gaseous BCl2(NMe2), name: dichloro(dimethylamino)borane
functional: PBE0-D3(BJ)//ωB97X-D3(BJ)
remark: not checked against measurements
adiabatic IE: 8.97 eV

one Cd atom on free-standing pristine monolayer 1H-MoTe2, where it lands
functional: r²SCAN+rVV10
remark: this method missed its lab check
magnitude of z relative to the sheet midplane: 4.77 Å

2H-MoSe2, hydrogen-for-selenium substitution (H_Se)
functional: HSE06
remark: this charge state isn't settled
nearest-neighbour H–Mo distance, charge state +1: 2.08 Å
magnitude of the H displacement from its lattice site for defect charge +1: 0.67 Å
nearest-neighbour H–Mo distance, charge state 0: 2.04 Å
magnitude of the H displacement from its lattice site for defect charge 0: 0.74 Å
nearest-neighbour H–Mo distance, charge state -1: 2.00 Å
magnitude of the H displacement from its lattice site for defect charge -1: 0.78 Å

MoSi2 (I4/mmm, #139), free-standing [100] NW (diameter 1.26 nm), 30 atoms per repeat, as Mo10Si20
functional: PBEsol + non-self-consistent spin-orbit coupling on rescaled r²SCAN geometries
electronic density of states at the Fermi energy, N(E_F): 0.394 states/(eV atom)

short-circuited capacitor of tetragonal P4mm PbTiO3(001) with Co-terminated CoAl(001) electrodes, 17 cation planes thick, ending in TiO2, CsCl-type CoAl strained to fit the film, abrupt single-domain model, planes counted from the interface that the polarization points away from
functional: r²SCAN+rVV10
remark: not checked against measurements
out-of-plane polar cation–anion displacement δ_z in cation plane 1: 0.28 Å
out-of-plane polar cation–anion displacement δ_z in cation plane 2: 0.33 Å
out-of-plane polar cation–anion displacement δ_z in cation plane 3: 0.28 Å
out-of-plane polar cation–anion displacement δ_z in cation plane 4: 0.35 Å
out-of-plane polar cation–anion displacement δ_z in cation plane 5: 0.27 Å
out-of-plane polar cation–anion displacement δ_z in cation plane 6: 0.35 Å

Ir(OH)(g) + e⁻ → Ir(g) + OH⁻(g)
functional: r²SCAN-D4//ωB97X-D3(BJ)
remark: not checked against measurements
thermodynamic threshold (T = 0 K): 1.88 eV

8-formula-unit CaTiO3 perovskite supercell with 1 Ga substituted for Ti and 1 F for O, lowest arrangement found, stress-free, space group P1, pseudocubic axes a ≤ b ≤ c, single domain at 0 K and fixed strain
functional: PBEsol
remark: the same calculation in r2SCAN+rVV10 missed its lab check; functionals disagree on how polar it is; the cell is polar, so this may be a frozen ferroelectric's response; r2SCAN+rVV10 overestimates undoped CaTiO3's permittivity
effective k value along b over ±1 MV/cm: 135
b-axis induced polarization at E = 1 MV/cm (stiffer bias polarity): 8.65 μC/cm²
charged energy density for a b-axis field of 1 MV/cm with the dielectrically stiffer polarity: 3.71 J/cm³
b-axis polarization induced by a 1 MV/cm field of the softer polarity: 15.09 μC/cm²
W_st (1 MV/cm, E ∥ b, softer sense): 5.95 J/cm³

β-Si3N4(0001), surface coverage 6.0 NH2 nm⁻² and 6.0 NH nm⁻², reaction N-AlMe2* + NH3 + NH3 → N-AlMe(NH2)* + CH4 + NH3 (co-reactant's ligand exchange; following N-H* + AlMe3 → N-AlMe2* + CH4; the grafted Al is bonded to one N and two NH2 of the surface), 1.50 nm² cell
functional: r²SCAN+rVV10
change in activation energy on including ZPE, with the adsorbed state as the initial state: -0.11 eV
difference in zero-point energy between the transition state and the separated reactants: 0.05 eV
zero-point correction to the co-adsorption energy of both molecules before reaction: 0.16 eV

monoclinic (P21/c) ZrO2 with In on 6.25% of the cation sites and Ta on 6.25% of the cation sites, stress-free, one quasi-random Zr28In2Ta2O64 cell
functional: r2SCAN
remark: not checked against measurements
energy above the polar orthorhombic phase (Pca2_1): -43.9 meV per formula unit

dissociative electron ionisation of an isolated SbH2I molecule into SbH2⁺, atomic iodine and 2 outgoing electrons
functional: PBE0-D3(BJ)//ωB97X-D3(BJ)
remark: not checked against measurements
thermodynamic threshold (T = 0 K): 10.89 eV

CH3C(CH2)CH3/Mo(110)
functional: rev-vdW-DF2
smallest bond length between C of the adsorbate and Mo of the surface: 2.22 Å
smallest bond length between H of the adsorbate and Mo of the surface: 2.07 Å
intra-adsorbate C–H bond length: 1.15 Å
longest C–C bond in the adsorbed species: 1.52 Å

the sublimation Ga2(C2H4S2)2(Me)2(s) → Ga2(C2H4S2)2(Me)2(g) (C2H4S2 has SMILES [S-]CC[S-]), molecular crystal, space group P-1, 1 formula unit per primitive cell
functional: PBE0-D4//rev-vdW-DF2
remark: the same calculation in rev-vdW-DF2 missed its lab check on differences between like compounds; a free molecule has an imaginary mode
energy of sublimation in the static-lattice approximation: 144.6 kJ/mol
enthalpy change on sublimation at 298 K: 137.8 kJ/mol
dispersion component (D4) of the static energy of sublimation: 135.9 kJ/mol

NiO(100) from a bare start, with 0.7 O per nm² substituted, each by 2 Cl, 1.38 nm² cell
functional: r²SCAN+rVV10
back-bond scission count per cell: 0.0

the reaction AlH(CH3)2* → Al(CH3)2* + H* on Al/Sc-terminated Al3Sc(111) precovered with 16.4 Al per nm², 1.16 nm² cell
functional: r²SCAN+rVV10//rev-vdW-DF2
remark: this method puts whole depositions too far uphill; the surface itself rearranges; the layer rearranges into a lower form than its reference; an adsorbed state may be short-lived
reaction energy at infinite separation of the adsorbed species: 0.34 eV

amorphous multicomponent oxide with In, Ga and Zn cations in a mole ratio of 4:2:3, O atom (bonded to 2 In and 2 Ga at 1.90 to 2.34 Å), defect-free, quenched sample 4
functional: HSE06 on r²SCAN geometries
remark: such values missed their lab check; a learned potential made the glass
nuclear quadrupole coupling constant C_Q of ¹⁷O: 3.55 MHz

(111) surface of silicon with one H atop every top-layer Si atom, etch step (*Si)SiCl3 + Cl(g) → *Si• + SiCl4(g) (Cl• breaking the last Si-Si back bond; once the site has reacted with 2 HCl), 1.15 nm² cell
functional: r²SCAN+rVV10
remark: its electronic state is in doubt
ZPE(TS) − ZPE(adsorbed state): 0.00 eV

gaseous CHCl2Br⁺, doublet, cation of: bromodichloromethane
functional: ωB97X-D3(BJ)
net atomic charge of carbon in the Hirshfeld scheme: 0.04 e
net atomic charge of hydrogen in the Hirshfeld scheme: 0.11 e
minimum Hirshfeld charge on a single Cl atom: 0.14 e
max. Hirshfeld charge on one Cl atom: 0.26 e
net atomic charge of bromine in the Hirshfeld scheme: 0.44 e
Hirshfeld spin population on the C atom: 0.01

LaIrGe (I41md, #109), r2SCAN structure
functional: r2SCAN
ρ₀λ product along a (constant mean free path approximation): 32.1 ×10⁻¹⁶ Ω m²
(ρ₀λ)_c, constant mean free path: 45.2 ×10⁻¹⁶ Ω m²
ρ_0λ from the directionally averaged conductivity in the constant-mean-free-path approximation: 35.5 ×10⁻¹⁶ Ω m²

gas-phase dissociation SnMe2(vinyl)⁻ → SnMe(vinyl)⁻ + CH3
functional: ωB97M-V//ωB97X-D3(BJ)
remark: not checked against measurements
dissociation energy (T = 0 K): 2.43 eV

non-crystalline HfO2 carrying 6.7 OH per nm² of surface, C atom (bonded to N and 2 C; one of 2 alike) of intact adsorbed benzotriazole, coverage 0.84 per nm²
functional: r²SCAN ΔSCF on r²SCAN+rVV10 geometries
remark: its lab check passed, but had no case like this; one small patch, and a learned potential made the glass
C 1s XPS peak position on a binding-energy scale zeroed at the adsorbate-free surface's vacuum level and calibrated with one measured line: 290.64 eV

an O vacancy near the interface of amorphous Al2O3 on amorphous InGaZnO4, 6.6 Å into the amorphous InGaZnO4 from interface 2
functional: HISS
remark: one site in one model; a metastable level in HSE06; the glass itself may hold the carrier; includes a wider rearrangement of the stack; a lower structure may be missing; the same calculation in HSE06 missed its lab check
(+2/+1) charge transition level above the VBM of amorphous InGaZnO4: 3.18 eV

gaseous AsOBr⁻, doublet, anion of: bromooxoarsenic
functional: ωB97X-D3(BJ)
As–O interatomic distance: 1.650 Å
As–Br interatomic distance: 2.542 Å
angle subtended at As by Br and O: 106 °

a-In-Ga-O (cation ratio In:Ga = 3:1), O atom (bonded to 2 In and 1 Ga; 3.32 Å from the defect) at an O vacancy holding one H (charge -1; as H on metal; the missing O was bonded to 3 In and 1 Ga; nearest metals Ga at 1.3 Å, In at 1.7 Å, In at 2.6 Å, In at 2.6 Å and In at 3.7 Å)
functional: HSE06 on r²SCAN geometries
remark: such values missed their lab check; a learned potential made the glass; metals trap two of the electrons, and in HSE06 such forms are almost never as stable as charge +1
nuclear quadrupole coupling constant C_Q of ¹⁷O: 4.76 MHz

the aqueous conversion of [WO2F2(H2O)2] (distorted octahedral, singlet) to [WOF2(OH)2(H2O)] (octahedral, singlet), balanced by liquid water
functional: r²SCAN-D4/SMD//B3LYP-D4 with no outer waters
remark: not checked against measurements
ΔG° at 25 °C: 0.8 kJ/mol

the aqueous cleavage of the Ge-Ge bond of GeHF2-GeH3 (a cluster model of germanium) by HF, 3 further explicit waters, etchant at 1 mol/L, associative path
functional: PBE0-D3(BJ)/SMD//B3LYP-D4
remark: this method missed its lab check; the change with temperature is unreliable; the vibrations don't confirm a saddle; ωB97M-V's barriers for Ge and SiGe are far above those from measured etch rates
log10(k_Eyring/s⁻¹) per bond at 80 °C with 1 mol/L etchant: -12.4

the gas-phase dissociative ionization e⁻ + Lu(OH)2 → Lu(OH)⁺ + OH + 2 e⁻
functional: B2GP-PLYP-D3(BJ)//ωB97X-D3(BJ)
remark: not checked against measurements
thermodynamic threshold (T = 0 K): 11.06 eV

amorphous Si3N4 with 4.3 NH2/nm² and 4.3 NH/nm² vs amorphous SiO2 with 4.1 OH/nm², initial uptake of HfCl4 after the inhibitor (dimethylamino)trimethylsilane (100 Pa; a layer with a one-molecule gap in each cell wherever it stays), precursor at 10 Pa
functional: transition-state theory on rev-vdW-DF2//r²SCAN+rVV10 (no better than guessing on published processes)
remark: this method missed its lab check on sticking probabilities; first steps on ideal surfaces, not a film's selectivity; one patch of a glass that a learned potential made; the slab has a lower form; this approach missed its lab check on selectivity; uptake on Si3N4 may be too high; uptake on SiO2 may be too high
log10[uptake rate on Si3N4 / uptake rate on SiO2] at 150 °C: 3.1
log10[uptake rate on Si3N4 / uptake rate on SiO2] at 250 °C: 3.4

cyclo[C(C(CH2)(CH3))CHCHC(CH3)CHCH] adsorbate on the (0001) surface of ruthenium
functional: RPBE//rev-vdW-DF2
remark: the same calculation in rev-vdW-DF2 missed its lab check on binding energies
harmonic free energy of adsorption at 10 Pa and 200 °C: 0.38 eV
harmonic free energy of adsorption at 10 Pa and 300 °C: 0.71 eV
harmonic free energy of adsorption at 10 Pa and 400 °C: 1.04 eV

the third transition state in the aqueous cleavage of the Si-O bond of Si(OH)F2-OSiH3 (a cluster model of SiO2) by HF2⁻, 6 further explicit waters, etchant at 1 mol/L, associative path; at this point: H transfer
functional: B3LYP-D4/C-PCM
silicon–oxygen separation along the bond to the leaving group: 1.859 Å
imaginary-mode frequency ν_i (magnitude): 471 cm^-1

amorphous In-Ga-Zn oxide (In:Ga:Zn = 1:1:2), O atom (bonded to 2 In and 1 Zn; to 3 In and 1 Zn without the defect; 2.30 Å from the defect) at an O vacancy (charge +2; the missing O was bonded to 2 In and 2 Zn; nearest metals Zn at 2.0 Å, In at 2.4 Å, In at 2.4 Å, Zn at 3.0 Å and Ga at 3.4 Å)
functional: r2SCAN
remark: not checked against measurements; a learned potential made the glass; includes a lasting rearrangement of the glass; without the cell's charged background, about 0.2 eV higher per unit of positive charge; with the core hole its sign may differ
initial-state oxygen 1s core-electron binding energy minus its mean value in the film without defects: 0.18 eV
initial-state O 1s core-level shift (CLS) from the same atom's binding energy in the pristine structure: -0.08 eV

HF attack on cyclic Si(OH)2O(SiH2O)2 (a molecular model of strained SiO2) in aqueous solution with cleavage of the Si–O bond at Si(OH)2-O, 3 further explicit waters, etchant at 1 mol/L, associative path
functional: ωB97M-V/SMD//B3LYP-D4
remark: this method missed its lab check
ΔE‡_elec(gas) contribution to ΔG‡ (25 °C): 3.3 kJ/mol
continuum solvation component of the Gibbs free energy barrier at 25 °C: -13.8 kJ/mol
ΔZPE term of the free-energy barrier ΔG‡ at 25 °C: 8.7 kJ/mol
thermal enthalpy correction to ΔG‡ (excluding ZPE) at 25 °C: -2.3 kJ/mol
entropy term (-TΔS) of the free energy barrier at 25 °C: 56.5 kJ/mol

CH3CH2CHC adsorbed on the Si-terminated Mo3Si(110) surface
functional: rev-vdW-DF2
Bader net charge Q_ads: -1.20 e
adsorption-induced work function change at a coverage of one adsorbate per 1.35 nm²: -0.22 eV
wavenumber of the stiffest harmonic adsorbate mode: 3011 cm^-1